DFT results

Within HISS, an O vacancy with added H and OH near the interface of SiO2 on Si(001) (model 3) (0.4 Å into the amorphous SiO2 from interface 1) (remark: one site in one model; a lower structure may be missing; its depth differs with its charge; not checked against measurements) is found to have a binding energy (positive if bound) relative to a free H atom and a free OH radical (charge +2 before and after) of 7.75 eV, a binding energy (positive if bound) relative to a free H atom and a free OH radical (charge 0 before and after) of 6.65 eV, a binding energy (positive if bound) relative to a free H atom and a free OH radical (Fermi level at the VBM of Si) of 6.65 eV, a binding energy (positive if bound) relative to a free H atom and a free OH radical (Fermi level at mid-gap of Si) of 6.65 eV and a binding energy (positive if bound) relative to a free H atom and a free OH radical (Fermi level at the CBM of Si) of 6.65 eV.
Within HSE06, a regular C-C bond with added H and OH near the interface of SiO2 on the polar faces of 4H-SiC (model 4) (1.1 Å into the 4H-SiC from interface 1, the Si face, (0001), of 4H-SiC against SiO2) (remark: one site in one model; the defect moves or rebonds away from this site; a lower structure may be missing; a nearby site is lower; a lower state of another sort isn't counted; not checked against measurements) is found to have a binding energy (positive if bound) relative to a free H atom and a free OH radical (charge +2 before and after) of 4.71 eV and a binding energy (positive if bound) relative to a free H atom and a free OH radical (Fermi level at the VBM of 4H-SiC) of 4.71 eV.